Simulation summary

## BiScSe3 (Pnma)
r²SCANh results
calculated least direct gap: 1.93 eV
calculated band gap with spin-orbit coupling: 1.45 eV
density: 5.99 g/cm³
energy above competing phases: 10 meV/atom

## Sr₃In₂O₆ (Pmc2₁, orthorhombic)
hybrid DFT (HSE06) results
calculated least direct gap: 3.32 eV

## BaSrLa₄O₈ (Pmc2₁, orthorhombic)
hybrid DFT (HSE06) results
calculated least direct gap: 4.74 eV
calculated band gap with spin-orbit coupling: 4.61 eV
density: 6.21 g/cm³
energy above competing phases: 34 meV/atom

## CaHg3Te4 (P-43m)
hybrid DFT (HSE06) results
calculated least direct gap: 0.82 eV

## Tl₁₆Hg₇MoTe₁₆ (Cm, monoclinic)
hybrid DFT (HSE06) results
calculated least direct gap: 1.12 eV

## RbYS₂ (R3̄m, rhombohedral)
hybrid DFT (HSE06) results
calculated least direct gap: 3.99 eV

## YAgW2O8 (C2/m)
hybrid DFT (HSE06) results
calculated least direct gap: 4.52 eV

## half-Heusler ScAuSn (F4̄3m, cubic)
hybrid DFT (HSE06) results
calculated least direct gap: 1.69 eV
density: 8.89 g/cm³
energy above competing phases: -166 meV/atom

## InSbTe (Pnma, orthorhombic)
hybrid DFT (HSE06) results
calculated least direct gap: 1.02 eV

## BaY₂ZnO₅ (Pnma, orthorhombic)
hybrid DFT (HSE06) results
calculated least direct gap: 4.71 eV

## CaSb₂Te₄ (R3̄m, rhombohedral)
hybrid DFT (HSE06) results
calculated least direct gap: 0.88 eV

## ZnP (Pbca, orthorhombic)
hybrid DFT (HSE06) results
calculated least direct gap: 1.81 eV

## Hf₃SiO₈ (I4̄2m, tetragonal)
hybrid DFT (HSE06) results
calculated least direct gap: 6.56 eV
density: 9.07 g/cm³
energy above competing phases: 65 meV/atom

## Cd₂Si₂SbP₃ (C2, monoclinic)
hybrid DFT (HSE06) results
calculated least direct gap: 1.46 eV

## CaAl2Si2-type BaMg₂As₂ (P3̄m1, trigonal)
DFT (r2SCAN) results
calculated least direct gap: 2.01 eV

## Ba2Ru7O18 (P-1)
hybrid DFT (HSE06) results
calculated least direct gap: 1.19 eV